Computed values

[ωB97M-V//ωB97X-D3(BJ)] gas-phase reaction of tetracarbonyl(cyclopentadienyl)tantalum with HCOOH to form Ta(HCOO)(CO)4 and cyclopentadiene (remark: this method missed its lab check on activation energies): enthalpy of the singlet transition state relative to the separated reactants at 298 K = 154.2 kJ mol⁻¹
[ωB97M-V//ωB97X-D3(BJ)] gas-phase protolysis MoH(CH3O)Cp2 + CH3OH → Mo(CH3O)2Cp2 + H2 (remark: this method missed its lab check on activation energies): enthalpy of the singlet transition state relative to the separated reactants at 298 K = 197.1 kJ mol⁻¹
[PBE0-D3(BJ)//ωB97X-D3(BJ)] gas-phase reaction MoCl2F3 + HF → MoClF4 + HCl (remark: the same calculation in ωB97M-V missed its lab check on activation energies; the saddle lies below the separated products): doublet TS enthalpy relative to isolated reactants (T = 298 K) = -3.8 kJ mol⁻¹
[CCSD(T)//ωB97X-D3(BJ)] the gas-phase ligand exchange NbHF4 + SiH4 → NbH2F3 + SiH3F (remark: not checked against measurements; its basis overbinds saddles with such heavy atoms, so the barrier is probably too low): enthalpy of the singlet transition state relative to the separated reactants at 298 K = 70.4 kJ mol⁻¹